{"formula": "Ga2SeS", "sg": "R3m", "case": "P_S defect, on 1 of 7 sublattice sites", "xc": "r²SCAN+D3(BJ)", "lattice constant a [Å]": 3.689, "cell parameter along the c axis [Å]": 23.11, "average distance from the impurity site to the 3 nearest atoms [Å]": 2.326, "volumetric strain based on volume per atom [%]": -1.072}